Simulation summary

rammelsbergite (NiAs₂) was studied in r²SCAN+rVV10, where its magnetic moment per atom equals 0.00 μB per atom. Within r²SCAN+U, CaFe8In4V2O24 [C2] is found to have a magnetic moment per atom of 0.00 μB per atom.